DFT results

Crystal	Case	Theory	d(Zn–H) for the bond formed by the reaction [Å]	Zn–H Mayer BO (bond made in the reaction)
reactant complex of the gas-phase ligand exchange WH2Cp2 + Zn(C2H5)2 → WH(C2H5)Cp2 + ZnH(C2H5)	spin singlet	ωB97X-D3(BJ)	2.06	0.17